Calculated properties

cerium oxyselenide (space group P-3m1) by GGA-PBEsol => energy to lift an f electron into the empty bands, in the Hubbard-I limit 2.9 eV